DFT results

Compound, Symmetry, Theory, Mean electron effective mass [electron masses]
KLa2NbO6, C2/m, r2SCAN meta-GGA, 2.33